Q: What does r²SCAN+rVV10 give for GeIn2S2Te2 [R3m, No. 160] (on the lattice of SnIn2S2Te2)?
A: The minimum optical phonon frequency ω_min at the Γ point (imaginary modes negative) is -70.59 cm⁻¹.

Task: estimate the r²SCAN result for Au2AgNiIn2 [C2, No. 5] (+3% biaxial strain in the (010) plane).
Answer: minimum optical phonon frequency ω_min at the Γ point (imaginary modes negative) 34.67 cm⁻¹